First-principles data

1. Al (Fm-3m), substitutional-interstitial Ti-O pair (Ti on the Al site), 108-site supercell: PBEsol on rescaled r2SCAN geometries (remark: not checked against measurements; takes r2SCAN's k-mesh correction, which is too large for this functional; the interaction reaches far, so further shells and periodic images may matter; only an order of magnitude, with no vibrational entropy) log₁₀ K_eq for the pairing reaction X + Y ⇌ XY at 100 °C (dilute limit, concentrations normalized per host atom) 2.5, log₁₀ K_eq for the pairing reaction X + Y ⇌ XY at 400 °C (dilute limit, concentrations normalized per host atom) 1.9
2. Cu (Fm-3m), substitutional-interstitial Si-O pair (Si on the Cu site), 108-site supercell: PBEsol on rescaled r2SCAN geometries (remark: not checked against measurements; only an order of magnitude, with no vibrational entropy) log₁₀ K_eq for the pairing reaction X + Y ⇌ XY at 100 °C (dilute limit, concentrations normalized per host atom) 9.5, log₁₀ K_eq for the pairing reaction X + Y ⇌ XY at 400 °C (dilute limit, concentrations normalized per host atom) 5.7
3. Ir (Fm-3m), substitutional-interstitial Ti-N pair (Ti on the Ir site), 108-site supercell: PBEsol on rescaled r2SCAN geometries (remark: not checked against measurements; only an order of magnitude, with no vibrational entropy) log₁₀ K_eq for the pairing reaction X + Y ⇌ XY at 100 °C (dilute limit, concentrations normalized per host atom) 5.2, log₁₀ K_eq for the pairing reaction X + Y ⇌ XY at 400 °C (dilute limit, concentrations normalized per host atom) 3.2
4. Mo (Im-3m), substitutional-interstitial Al-C pair (Al on the Mo site), 108-site supercell: DFT (r2SCAN) (remark: not checked against measurements; the interaction reaches far, so further shells and periodic images may matter; only an order of magnitude, with no vibrational entropy) log₁₀ K_eq for the pairing reaction X + Y ⇌ XY at 100 °C (dilute limit, concentrations normalized per host atom) 6.5, log₁₀ K_eq for the pairing reaction X + Y ⇌ XY at 400 °C (dilute limit, concentrations normalized per host atom) 3.7
5. Al2 Cu1 (I4/mcm), substitutional-interstitial Ti-H pair (Ti on the Al site), θ phase structure, 96-site supercell: DFT (r2SCAN) (remark: not checked against measurements; the interaction reaches far, so further shells and periodic images may matter; only an order of magnitude, with no vibrational entropy) log₁₀ K_eq for the pairing reaction X + Y ⇌ XY at 100 °C (dilute limit, concentrations normalized per host atom) 3.4, log₁₀ K_eq for the pairing reaction X + Y ⇌ XY at 400 °C (dilute limit, concentrations normalized per host atom) 2.5